First-principles data

Rb3NbTe3Se (R3m); r2SCAN+rVV10; energy offset between the first and second valence bands 0.23 eV